* tetragonal CuAlO₂ (copper aluminum oxide) [I4̄m2]: HSE06 magnetic moment 0.00 μB/atom